Simulation summary

Crystal	Symmetry	Functional	Result	lab value
δ-manganese orthogermanate	-	r²SCAN+U	net spin moment 0.00 μB per atom	-
Y2Li3As2P	#160	r²SCAN+rVV10	ΔH_f -1.33 eV per atom	-
B2 potassium iodide	-	r²SCAN+rVV10	K_0 17 GPa	bulk modulus = 24.2 GPa (8-coordinate, high-pressure phase)
HgCs2SiO4	#5	r²SCAN+rVV10	calculated direct band gap 2.95 eV	-
TlCl	Fm-3m	AFQMC on cohesion (against r²SCAN)	cohesive energy correction ΔE_coh from AFQMC 0.16 eV per atom	-
GaInSrAs2	#164	r²SCAN+rVV10	net spin moment 0.00 μB per atom	-
Au8Y	#162	r2SCAN	density 16.59 g/cm³; energy relative to competing phases 63 meV per atom; atomisation energy per atom 3.78 eV per atom; total density of states (TDOS) at E_F 0.44 per eV per atom	-
MgGeP2	Pna21	r²SCAN+rVV10	density 3.00 g/cm³; energy relative to competing phases 14 meV per atom; atomisation energy per atom 3.63 eV per atom	MgGeP2 (sphalerite, F-43m): density = 2.92 g/cm³ (298 K, X-ray)